When C20H10N2 (space group P-1) (at 1.5 GPa) is calculated with r2SCAN+D3(BJ), the electron effective mass m* is 2.40 mₑ. When tetragonal Br$_{4}$OW (space group I4) is calculated with GLLB-SC, the electron effective mass m* is 1.10 mₑ. When orthorhombic O$_{2}$Si (space group P2$_{1}$2$_{1}$2$_{1}$) (-0.5% biaxial strain in the (001) plane) is calculated with PBEsol, the electron effective mass m* is 0.54 mₑ. Measurements on O2Si (amorphous) find an electron mass of 0.5 m_e (film, tunnelling effective mass, thermally grown thin oxide, Fowler-Nordheim tunnelling). We ran HLE16 on tetragonal HgNa$_{2}$Se$_{4}$Sn (space group I-42m) and found that its electron effective mass m* is 0.52 mₑ.